{"compound": "an O vacancy with added F near the interface of amorphous La2O3 on amorphous SiO2", "system": "0.3 Å into the amorphous SiO2 from interface 1", "method": "r²SCAN", "remark": "one site in one model; shallow levels aren't counted; includes a wider rearrangement of the stack; its depth differs with its charge", "thermodynamically stable charge state with EF at the valence band maximum of amorphous La2O3 [e]": 1, "thermodynamically stable charge state for EF at the a-La2O3 CBM [e]": -1}